Computed values

| formula | case | functional | remark | result |
|---|---|---|---|---|
| amorphous In-Ga oxide (In:Ga = 1:5) | Ga atom (bonded to 4 O; 2.90 Å from the defect) at interstitial H (charge -1; as a hydroxyl; nearest metals Ga at 2.4 Å, Ga at 2.7 Å, In at 2.7 Å, Ga at 2.9 Å and Ga at 3.6 Å) | r²SCAN | such values missed their lab check; a learned potential made the glass; metals trap two of the electrons, and in HSE06 such forms are almost never as stable as charge +1; includes a lasting rearrangement of the glass | C_Q (e²qQ/h) of ⁷¹Ga 15.5 MHz; asymmetry parameter of the nuclear quadrupole interaction 0.39 |
| In-Ga-Zn oxide (amorphous, 1:1:2 metal atomic ratio) | Ga atom (bonded to 4 O; 3.68 Å from the defect) at interstitial H (charge -1; as a hydroxyl; nearest metals Zn at 2.4 Å, Ga at 2.6 Å, Ga at 2.7 Å, Zn at 3.0 Å and Ga at 3.0 Å) | HSE06 on r²SCAN geometries | such values missed their lab check; a learned potential made the glass; metals trap two of the electrons, and in HSE06 such forms are almost never as stable as charge +1 | C_Q (e²qQ/h) of ⁷¹Ga 9.7 MHz |
| amorphous InGaZnO4 (cooled at 3 K/ps) | Ga atom (bonded to 4 O; 3.83 Å from the defect) at an O vacancy (charge +2; the missing O was bonded to 1 In and 2 Ga; nearest metals Ga at 2.2 Å, In at 2.5 Å, Ga at 2.7 Å, Ga at 3.2 Å and In at 3.7 Å) | LAK on r²SCAN geometries | such values missed their lab check; a learned potential made the glass; includes a lasting rearrangement of the glass | C_Q (e²qQ/h) of ⁷¹Ga -23.3 MHz |
| amorphous In-Ga-Zn oxide (In:Ga:Zn = 1:3:2) | Ga atom (bonded to 5 O; 3.77 Å from the defect) at an O vacancy holding one H (charge +1; as H on metal; the missing O was bonded to 1 In, 1 Ga and 2 Zn; nearest metals Ga at 1.7 Å, Zn at 2.1 Å, Zn at 2.3 Å, In at 2.8 Å and Ga at 3.5 Å) | r²SCAN | such values missed their lab check; a learned potential made the glass | C_Q (e²qQ/h) of ⁷¹Ga -9.1 MHz; asymmetry parameter of the nuclear quadrupole interaction 0.79 |
| In-Ga-Zn oxide (amorphous, 1:1:4 metal atomic ratio) | Ga atom (bonded to 4 O at 1.78 to 1.87 Å), defect-free, melt-quenched sample 4 | HSE06 on r²SCAN geometries | such values missed their lab check; a learned potential made the glass | C_Q (e²qQ/h) of ⁷¹Ga -17.7 MHz |
| amorphous In-Ga-Zn oxide (In:Ga:Zn = 3:1:2) | Ga atom (bonded to 5 O and 1 H; to 5 O without the defect; 1.76 Å from the defect) at interstitial H (charge -1; as H on metal; nearest metals Zn at 1.7 Å, Ga at 1.8 Å, In at 2.6 Å, Ga at 3.2 Å and Zn at 3.2 Å) | LAK on r²SCAN geometries | such values missed their lab check; a learned potential made the glass; usually not the lowest form at this charge | C_Q (e²qQ/h) of ⁷¹Ga -11.2 MHz |
| amorphous ternary oxide containing gallium and zinc in a mole ratio of 1 to 2 | Ga atom (bonded to 4 O; 2.87 Å from the defect) at interstitial H (charge -1; as H on metal; nearest metals Ga at 1.6 Å, Zn at 1.8 Å, Zn at 2.8 Å, Ga at 2.9 Å and Ga at 2.9 Å) | HSE06 on r²SCAN geometries | such values missed their lab check; a learned potential made the glass; usually not the lowest form at this charge | C_Q (e²qQ/h) of ⁷¹Ga 20.3 MHz |
| amorphous ternary oxide containing indium and gallium in a mole ratio of 2 to 1 | Ga atom (with a share of the trapped electrons; neighbours O at 1.88, 1.95 and 1.98 Å; nearest metal In at 2.60 Å; 2.37 Å from the defect) at interstitial H (charge -1; as a hydroxyl; nearest metals Ga at 2.4 Å, In at 2.7 Å, In at 2.8 Å, In at 2.8 Å and In at 3.2 Å) | LAK on r²SCAN geometries | such values missed their lab check; a learned potential made the glass; it may ionize in a larger cell; metals trap two of the electrons, and in HSE06 such forms are almost never as stable as charge +1 | C_Q (e²qQ/h) of ⁷¹Ga -21.0 MHz; asymmetry parameter of the nuclear quadrupole interaction 0.43 |
| In-Ga-Zn oxide (amorphous, 4:1:1 metal atomic ratio) | Ga atom (bonded to 6 O at 1.88 to 2.30 Å), defect-free, melt-quenched sample 4 | HSE06 on r²SCAN geometries | such values missed their lab check; a learned potential made the glass | C_Q (e²qQ/h) of ⁷¹Ga -22.9 MHz |
| In-Ga-Zn oxide (amorphous, 2:1:1 metal atomic ratio) | Ga atom (bonded to 4 O; 3.05 Å from the defect) at interstitial H (charge +1; as a hydroxyl; nearest metals In at 2.6 Å, In at 2.8 Å, In at 2.8 Å, In at 3.0 Å and Ga at 3.1 Å) | r²SCAN | such values missed their lab check; a learned potential made the glass; the sign means little, as η is near 1 | C_Q (e²qQ/h) of ⁷¹Ga 22.6 MHz; asymmetry parameter of the nuclear quadrupole interaction 0.93 |
| In-Ga-Zn oxide (amorphous, 1:2:1 metal atomic ratio) | Ga atom (bonded to 4 O; 2.43 Å from the defect) at interstitial H (charge -1; as H on metal; nearest metals Ga at 1.6 Å, Ga at 2.4 Å, Ga at 2.7 Å, Ga at 2.8 Å and Zn at 3.4 Å) | LAK on r²SCAN geometries | such values missed their lab check; a learned potential made the glass; usually not the lowest form at this charge | C_Q (e²qQ/h) of ⁷¹Ga 20.5 MHz |
| amorphous In-Ga-Zn oxide (In:Ga:Zn = 5:1:3) | Ga atom (bonded to 4 O and 1 H; to 4 O without the defect; 1.70 Å from the defect) at interstitial H (charge -1; as H on metal; nearest metals Zn at 1.7 Å, Ga at 1.7 Å, Zn at 2.8 Å, Zn at 2.9 Å and Ga at 3.1 Å) | r²SCAN | such values missed their lab check; a learned potential made the glass; usually not the lowest form at this charge; includes a lasting rearrangement of the glass | C_Q (e²qQ/h) of ⁷¹Ga -21.5 MHz; asymmetry parameter of the nuclear quadrupole interaction 0.73 |
| amorphous In-Ga-Zn oxide (In:Ga:Zn = 2:1:2) | Ga atom (bonded to 4 O; 3.23 Å from the defect) at an O vacancy (charge +2; the missing O was bonded to 2 In, 1 Ga and 1 Zn; nearest metals Ga at 2.1 Å, Zn at 2.4 Å, In at 2.4 Å, In at 2.6 Å and Ga at 3.2 Å) | HSE06 on r²SCAN geometries | such values missed their lab check; a learned potential made the glass | C_Q (e²qQ/h) of ⁷¹Ga -24.7 MHz |
| In-Ga-Zn oxide (amorphous, 2:2:1 metal atomic ratio) | Ga atom (bonded to 4 O; 3.98 Å from the defect) at interstitial H (charge +1; as a hydroxyl; nearest metals Ga at 2.4 Å, In at 2.5 Å, Zn at 2.8 Å, Ga at 2.9 Å and In at 3.4 Å) | HSE06 on r²SCAN geometries | such values missed their lab check; a learned potential made the glass | C_Q (e²qQ/h) of ⁷¹Ga -19.7 MHz |
| In-Ga-Zn oxide (amorphous, 4:2:3 metal atomic ratio) | Ga atom (bonded to 4 O; 2.91 Å from the defect) at an O vacancy holding one H (charge +1; as H on metal; the missing O was bonded to 1 In, 1 Ga and 2 Zn; nearest metals Zn at 1.8 Å, Zn at 2.1 Å, In at 2.5 Å, Ga at 2.9 Å and Zn at 3.4 Å) | LAK on r²SCAN geometries | such values missed their lab check; a learned potential made the glass | C_Q (e²qQ/h) of ⁷¹Ga 19.5 MHz |
| amorphous ternary oxide containing gallium and zinc in a mole ratio of 5 to 1 | Ga atom (bonded to 4 O; 3.03 Å from the defect) at interstitial H (charge -1; as H on metal; nearest metals Ga at 1.6 Å, Ga at 2.4 Å, Ga at 2.9 Å, Ga at 3.0 Å and Zn at 3.1 Å) | LAK on r²SCAN geometries | such values missed their lab check; a learned potential made the glass; usually not the lowest form at this charge | C_Q (e²qQ/h) of ⁷¹Ga 17.0 MHz |
| non-crystalline Ga2O3 | Ga atom (bonded to 5 O at 1.82 to 2.23 Å), defect-free, melt-quenched sample 3 | LAK on r²SCAN geometries | such values missed their lab check; a learned potential made the glass | C_Q (e²qQ/h) of ⁷¹Ga -20.4 MHz |
| amorphous ternary oxide containing gallium and zinc in a mole ratio of 1 to 1 | Ga atom (bonded to 4 O at 1.81 to 1.89 Å) (the lower in coupling of 2 such), defect-free, melt-quenched sample 1 | r²SCAN | such values missed their lab check; a learned potential made the glass | C_Q (e²qQ/h) of ⁷¹Ga 11.9 MHz; asymmetry parameter of the nuclear quadrupole interaction 0.87 |
| amorphous ternary oxide containing indium and gallium in a mole ratio of 1 to 2 | Ga atom (bonded to 6 O; 3.62 Å from the defect) at an O vacancy holding two H (charge +2; as one H on metal and a hydroxyl; the missing O was bonded to 4 Ga; nearest metals Ga at 1.8 Å, Ga at 2.0 Å, Ga at 2.2 Å, Ga at 2.2 Å and Ga at 3.3 Å) | HSE06 on r²SCAN geometries | such values missed their lab check; a learned potential made the glass | C_Q (e²qQ/h) of ⁷¹Ga -28.3 MHz |
| amorphous ternary oxide containing indium and gallium in a mole ratio of 3 to 1 | Ga atom (bonded to 4 O; 4.00 Å from the defect) at an O vacancy (charge +2; the missing O was bonded to 4 In; nearest metals In at 2.4 Å, In at 2.5 Å, In at 2.6 Å, In at 3.1 Å and In at 3.2 Å) | HSE06 on r²SCAN geometries | such values missed their lab check; a learned potential made the glass; includes a lasting rearrangement of the glass | C_Q (e²qQ/h) of ⁷¹Ga -13.6 MHz |
| In-Ga-Zn oxide (amorphous, 3:1:1 metal atomic ratio) | Ga atom (bonded to 5 O; 3.41 Å from the defect) at interstitial H (charge -1; as H on metal; nearest metals Zn at 1.7 Å, In at 1.9 Å, In at 3.0 Å, In at 3.3 Å and Ga at 3.4 Å) | r²SCAN | such values missed their lab check; a learned potential made the glass; usually not the lowest form at this charge; the sign means little, as η is near 1 | C_Q (e²qQ/h) of ⁷¹Ga -13.8 MHz; asymmetry parameter of the nuclear quadrupole interaction 0.91 |
| In-Ga-Zn oxide (amorphous, 2:3:1 metal atomic ratio) | Ga atom (bonded to 4 O; 3.56 Å from the defect) at interstitial H (charge -1; as H on metal; nearest metals Zn at 1.6 Å, Ga at 2.6 Å, Ga at 2.7 Å, Ga at 3.1 Å and Ga at 3.1 Å) | HSE06 on r²SCAN geometries | such values missed their lab check; a learned potential made the glass; usually not the lowest form at this charge | C_Q (e²qQ/h) of ⁷¹Ga -20.5 MHz |
| amorphous ternary oxide containing indium and gallium in a mole ratio of 1 to 1 | Ga atom (neighbours O at 1.87, 1.90, 1.91, 1.93 and 2.29 Å; nearest metal Ga at 3.10 Å; 3.94 Å from the defect) at an O vacancy (charge +2; the missing O was bonded to 1 In and 2 Ga; nearest metals In at 2.1 Å, Ga at 2.2 Å, Ga at 2.3 Å, Ga at 2.7 Å and Ga at 3.2 Å) | r²SCAN | such values missed their lab check; a learned potential made the glass; includes a lasting rearrangement of the glass | C_Q (e²qQ/h) of ⁷¹Ga 25.3 MHz; asymmetry parameter of the nuclear quadrupole interaction 0.39 |